DFT results

formula  symmetry  system  method  result
Sr2IrBiO6 (strontium iridium bismuth oxide)  P-1, triclinic  on the lattice of Ba2IrBiO6  GGA-PBEsol  mean distance to the nearest neighbour 2.139 Å; mean distance from the Sr site to its 12 nearest neighbours 3.014 Å
Mo-Co-Rh-Pb compound MoCoRh5Pb  Pmmm, orthorhombic  on the lattice of MoCoRh5Ga  r2SCAN meta-GGA  mean distance to the nearest neighbour 2.596 Å; mean distance from the Pb site to its 12 nearest neighbours 2.706 Å
LaFBr2  P63/mmc, hexagonal  on the lattice of LaFI2  HSE06+D3  mean distance to the nearest neighbour 2.808 Å; mean distance from the Br site to its 6 nearest neighbours 3.142 Å
Pb3SnSe3Te  R3m, rhombohedral  -3% biaxial strain in the (0001) plane, other dimensions held  r2SCAN meta-GGA  mean distance to the nearest neighbour 3.024 Å; shortest distance from Pb to its first shell of neighbours 3.025 Å; longest distance from Pb to its first shell of neighbours 3.178 Å
Ti2CrN (titanium chromium nitride)  P-3m1, trigonal  on the lattice of Hf2CrN  GGA-PBEsol  mean distance to the nearest neighbour 2.340 Å; mean distance from the Ti site to its 3 nearest neighbours 2.142 Å
zinc-blende InP  F-43m  +2.4% shear strain between [110] and [001]  r2SCAN meta-GGA  mean distance to the nearest neighbour 2.548 Å; shortest distance from In to its first shell of neighbours 2.548 Å; longest distance from In to its first shell of neighbours 2.568 Å
Sr2Ca4TeSe5  C2  +1.12% shear strain between [100] and [010]  HSE06 hybrid DFT  mean distance to the nearest neighbour 3.006 Å; shortest distance from Te to its first shell of neighbours 3.083 Å; longest distance from Te to its first shell of neighbours 3.226 Å
GaAl4N2P3  I-4m2, tetragonal  -3.6% biaxial strain in the (001) plane, other dimensions held  r2SCAN meta-GGA  mean distance to the nearest neighbour 2.065 Å; shortest distance from Ga to its first shell of neighbours 2.237 Å; longest distance from Ga to its first shell of neighbours 2.237 Å
Ca-Ni-Al compound CaNi2Al  R-3m, rhombohedral  on the lattice of CaNi2Ga  r2SCAN meta-GGA  mean distance to the nearest neighbour 2.487 Å; mean distance from the Al site to its 6 nearest neighbours 2.390 Å
HgSb2Se2Cl2  C2/m  +2.4% biaxial strain in the (001) plane, other dimensions held  r2SCAN meta-GGA  mean distance to the nearest neighbour 2.802 Å; shortest distance from Se to its first shell of neighbours 2.633 Å; longest distance from Se to its first shell of neighbours 2.812 Å
Ti-Ag-Al compound Ti2AgAl3  Cmmm, orthorhombic  +1.5% biaxial strain in the (010) plane, other dimensions held  r2SCAN meta-GGA  mean distance to the nearest neighbour 2.822 Å; shortest distance from Ag to its first shell of neighbours 2.826 Å; longest distance from Ag to its first shell of neighbours 2.906 Å
SrPb2SnO (strontium lead tin oxide)  P4/mmm, tetragonal  on the lattice of Ba2SrSnO  r2SCAN meta-GGA  mean distance to the nearest neighbour 2.894 Å; mean distance from the Pb site to its 2 nearest neighbours 2.715 Å
La-Ti-Pt-Zn compound LaTiPt2Zn  I-4m2, tetragonal  +2.25% biaxial strain in the (100) plane, other dimensions held  r2SCAN meta-GGA  mean distance to the nearest neighbour 2.745 Å; shortest distance from La to its first shell of neighbours 3.232 Å; longest distance from La to its first shell of neighbours 3.244 Å
TiTa2CN2  P3m1, trigonal  on the lattice of TiW2CN2  r2SCAN meta-GGA  mean distance to the nearest neighbour 2.164 Å; mean distance from the Ta site to its 6 nearest neighbours 2.190 Å
Al-Ru compound Al3Ru2  P-3m1, trigonal  on the lattice of Al3Ni2  r2SCAN meta-GGA  mean distance to the nearest neighbour 2.385 Å; mean distance from the Ru site to its 11 nearest neighbours 2.549 Å
Pb4GeTe5  I4/mmm, tetragonal  on the lattice of Pb4SnTe5  HSE06 hybrid DFT  mean distance to the nearest neighbour 3.158 Å; mean distance from the Ge site to its 6 nearest neighbours 3.177 Å
rutile GeO2  P42/mnm, tetragonal  +3% shear strain between [001] and [100]  r2SCAN meta-GGA  mean distance to the nearest neighbour 1.867 Å; shortest distance from Ge to its first shell of neighbours 1.867 Å; longest distance from Ge to its first shell of neighbours 1.909 Å
SnSi2 (tin silicide)  C2/m, monoclinic  on the lattice of GeSi2  r2SCAN meta-GGA  mean distance to the nearest neighbour 2.311 Å; mean distance from the Sn site to its 4 nearest neighbours 2.514 Å
VTiSi (vanadium titanium silicide)  P4/nmm, tetragonal  on the lattice of ZrTiSi  r2SCAN meta-GGA  mean distance to the nearest neighbour 2.657 Å; mean distance from the V site to its 5 nearest neighbours 2.735 Å
ZnGeAs2  R3m, rhombohedral  on the lattice of ZnSnAs2  GGA-PBEsol  mean distance to the nearest neighbour 2.493 Å; mean distance from the Ge site to its 4 nearest neighbours 2.572 Å
Sc-Li-Ga compound ScLiGa2  R-3m, rhombohedral  on the lattice of ScCuGa2  r2SCAN meta-GGA  mean distance to the nearest neighbour 2.546 Å; mean distance from the Li site to its 6 nearest neighbours 2.428 Å
MoSi  P4/nmm  on the lattice of MoAl  r2SCAN meta-GGA  mean distance to the nearest neighbour 2.617 Å; mean distance from the Si site to its 14 nearest neighbours 2.872 Å
Ca-In-Al compound Ca3In2Al  Cmmm, orthorhombic  on the lattice of Ca3In2Sn  r2SCAN meta-GGA  mean distance to the nearest neighbour 3.301 Å; mean distance from the Al site to its 14 nearest neighbours 3.535 Å
Ag-Au-In compound AgAuIn2  Amm2, orthorhombic  on the lattice of AgZnIn2  r2SCAN meta-GGA  mean distance to the nearest neighbour 2.752 Å; mean distance from the Au site to its 9 nearest neighbours 2.900 Å
RbLiGeF6  P312, trigonal  +1.2% shear strain between [0001] and [1-100]  r2SCAN meta-GGA  mean distance to the nearest neighbour 1.937 Å; shortest distance from Li to its first shell of neighbours 2.029 Å; longest distance from Li to its first shell of neighbours 2.031 Å
SrTiP2O8  C2/m, monoclinic  on the lattice of SrHfP2O8  r2SCAN meta-GGA  mean distance to the nearest neighbour 1.658 Å; mean distance from the Ti site to its 6 nearest neighbours 1.963 Å
AuBr (gold bromide)  C2/m, monoclinic  on the lattice of AuI  rVV10  mean distance to the nearest neighbour 2.527 Å; mean distance from the Br site to its 2 nearest neighbours 2.528 Å
NaFeS3  R-3  +2% biaxial strain in the (0001) plane, other dimensions held  r2SCAN meta-GGA  mean distance to the nearest neighbour 2.368 Å; shortest distance from Na to its first shell of neighbours 2.933 Å; longest distance from Na to its first shell of neighbours 3.425 Å
NaGaSTe  Cc, monoclinic  on the lattice of AgGaSTe  GGA-PBEsol  mean distance to the nearest neighbour 2.447 Å; mean distance from the Na site to its 4 nearest neighbours 2.895 Å
AgAuO2  Cmcm  on the lattice of NaAuO2  HSE06 hybrid DFT  mean distance to the nearest neighbour 2.095 Å; mean distance from the Ag site to its 6 nearest neighbours 2.518 Å
Ti-Cr compound Ti3Cr2  R-3m, rhombohedral  on the lattice of Ti3Mo2  r2SCAN meta-GGA  mean distance to the nearest neighbour 2.547 Å; mean distance from the Cr site to its 8 nearest neighbours 2.692 Å
InAl3AsSb3  R3m  on the lattice of InAl3PSb3  r2SCAN meta-GGA  mean distance to the nearest neighbour 2.572 Å; mean distance from the As site to its 4 nearest neighbours 2.537 Å